Simulation summary

crystal; system; method; remark; estimated outward kinetic energy of the ejected Se atom after a recoil of 6.272 eV [eV]; estimated outward kinetic energy of the ejected Se atom after a recoil of 8.21 eV [eV]
single MoSe₂ sheet; recoil ejection of Se from the surface, kick along the outward normal to the Se atom, which has 3 Se-Mo bonds to the surface and is outermost, 1.51 nm² cell at 0 K; r2SCAN molecular dynamics; not checked against measurements; 0.23; 2.28